DFT results

- fragmentation of gaseous LaH2(NH2) into LaH2 and NH2⁻ upon electron capture: r2SCAN-D4//ωB97X-D3(BJ) (remark: not checked against measurements) thermochemical threshold at 0 K 3.44 eV
- CHCHC adsorbed on Rh(211) already carrying 5.6 O adatoms per square nanometre, 1.07 nm² of surface per periodic cell: rev-vdW-DF2 (remark: the search may have missed a lower arrangement of the layer) shortest C–Rh bond length between adsorbate and surface 1.96 angstrom, largest C-C bond length inside the adsorbate 1.44 angstrom, intramolecular C–H bond length of the adsorbed species 1.10 angstrom